Task: estimate the HSE06 on r2SCAN geometries result for interstitial Si at the 30° Shockley partial in Si [Fd-3m] (Burgers vector 1/6⟨112⟩, line along ⟨110⟩, glide plane (111), core structure: glide set, with its core atoms paired along the line, one defect per 15.4 Å of line) (remark: the same calculation in r2SCAN missed its lab check).
Answer: binding energy to the dislocation (positive = attractive) for a mid-gap Fermi level, charge state 0 at the core and +2 in the bulk 1.49 eV, defect–dislocation interaction energy at defect charge q = +1, with attraction counted as positive 1.32 eV and defect–dislocation interaction energy at defect charge q = 0, with attraction counted as positive 1.79 eV

Task: estimate the B2GP-PLYP-D3(BJ)//ωB97X-D3(BJ) result for the gas-phase dissociative ionization e⁻ + RhMe(CO)4 → RhMe(CO)3 + CO⁺ + 2 e⁻ (remark: not checked against measurements).
Answer: thermodynamic energy threshold E_thr at 0 K 14.76 eV

Q: What does harmonic transition-state theory on r2SCAN+rVV10//rev-vdW-DF2 give for on Ru(10-15), the step Ru(CH3C(O)CHC(CH2)O)(a) → Ru(a) + CH3C(O)CHC(CH2)O(a) (remark: the same calculation in rev-vdW-DF2 missed its lab check on barriers; no saddle, and the path may rise further)?
A: The log10(k1/s⁻¹), forward step, T = 200 °C is 1.8, the log10(k1/s⁻¹), forward step, T = 300 °C is 3.8, the log10(k1/s⁻¹), forward step, T = 400 °C is 5.2 and the log10 of the backward rate constant in site⁻¹ s⁻¹ at 300 °C and unit coverages is 6.0.

Task: estimate the RPBE result for the Al adatom on Al-terminated fluorite PtAl2(111) (unreconstructed surface, lowest-energy termination) (remark: the same calculation in r2SCAN missed its lab check on pure metals' adatoms).
Answer: migration energy 0.77 eV and E_f + Em, stoichiometric, 300 °C 1.14 eV